{"formula": "a-InGaZnO₄ (low density, 5.24 g/cc)", "case": "O vacancy holding one H (charge 0; as H on metal; the missing O was bonded to 1 In and 2 Zn; nearest metals Zn at 1.8 Å, In at 1.9 Å, Zn at 2.1 Å, Zn at 2.5 Å and Zn at 3.2 Å)", "xc": "LAK on r²SCAN geometries", "remark": "not checked against measurements; a learned potential made the glass; this form is never the stable one in HSE06", "standard deviation σ of the entire In, Ga and H hyperfine pattern in ESR [mT]": 95.9, "residual In, Ga and H hyperfine-induced ESR width without the dominant nucleus (SD of the full spectrum about its centre) [mT]": 9.1, "PR_spin (fraction of cell, ≈170 atoms)": 0.056}
{"formula": "amorphous Ga₂O₃", "case": "interstitial H (charge 0; as unbonded H; nearest metals Ga at 2.6 Å, Ga at 2.9 Å, Ga at 2.9 Å, Ga at 2.9 Å and Ga at 3.0 Å)", "xc": "r²SCAN", "remark": "not checked against measurements; a learned potential made the glass; the structure isn't a minimum in HSE06; this form is never the stable one in HSE06", "standard deviation σ of the entire In, Ga and H hyperfine pattern in ESR [mT]": 24.5, "residual In, Ga and H hyperfine-induced ESR width without the dominant nucleus (SD of the full spectrum about its centre) [mT]": 2.1, "PR_spin (fraction of cell, ≈180 atoms)": 0.012}
{"formula": "amorphous Ga-Zn-O with Ga:Zn = 1:1", "case": "O vacancy holding two H (charge +1; as H2; the missing O was bonded to 2 Ga and 2 Zn; nearest metals Ga at 1.9 Å, Zn at 2.4 Å, Zn at 3.0 Å, Zn at 3.0 Å and Ga at 3.1 Å)", "xc": "LAK on r²SCAN geometries", "remark": "not checked against measurements; a learned potential made the glass; this form is never the stable one in HSE06", "standard deviation σ of the entire In, Ga and H hyperfine pattern in ESR [mT]": 55.8, "residual In, Ga and H hyperfine-induced ESR width without the dominant nucleus (SD of the full spectrum about its centre) [mT]": 10.9, "PR_spin (fraction of cell, ≈160 atoms)": 0.048}